r2SCAN gives monoclinic LiCuIn2Se2S2 (C2) a conduction-band effective mass of 0.16 m_0.

PBEsol predicts that monoclinic Mg5S2SeTe2 (Cm) has a conduction-band effective mass of 0.20 m_0.

HSE06 predicts that tetragonal Sr3AsClBr2 (P4/mmm) (+1% biaxial strain in (001), no Poisson relaxation) has a conduction-band effective mass of 0.41 m_0.

LDA gives hexagonal KCdCO3H (P-6m2) a conduction-band effective mass of 0.33 m_0.

PBEsol predicts that tetragonal Sc3Ga2N5 (I-4m2) ((001) in-plane biaxial strain of -1.2%) has a conduction-band effective mass of 0.84 m_0.

PBEsol predicts that tetragonal tungsten trioxide (P4/ncc) (uniaxially strained by +1.5% along [001]) (remark: doubtful) has a conduction-band effective mass of 0.26 m_0. Measurements on unstrained WO3 (P21/c) find an electron mass of 0.9 m_e (298 K, approximate value).

HSE06 predicts that trigonal RuAgF6 (P-31c) (external pressure of 5 GPa) has a conduction-band effective mass of 3.30 m_0.

MGGAC predicts that beta-krypton difluoride (remark: doubtful) has a conduction-band effective mass of 1.61 m_0.